When CH3NC(CH3)NC adsorbed on Ru(10-15) is calculated with RPBE//rev-vdW-DF2 (remark: the same calculation in rev-vdW-DF2 missed its lab check), the formation energy referenced to gas-phase CH4, NH3 and H2 is 5.28 eV.
When nitrogen incorporated in place of oxygen in a low-density amorphous InGaZnO4 network (mass density 5.24 g/cm³) (on a threefold O site with Ga (1.82, 1.89 Å) and Zn (2.03 Å) neighbors in the defect-free host, Fermi energy at the conduction band edge, with respect to ½N2 and ½O2) is calculated with DFT (r2SCAN) (remark: a learned potential made the glass; not checked against measurements, and a related check on crystals missed; one site in one model; the holes would rather be in the valence band), the formation energy of the defect in the +1 charge state is 5.90 eV.
We ran r2SCAN+rVV10//rev-vdW-DF2 on BHN(CH3)2/Mo(111) (remark: the same calculation in rev-vdW-DF2 missed its lab check) and found that its formation energy ΔEf with respect to gaseous BH3, NH3, CH4 and H2 is -1.37 eV.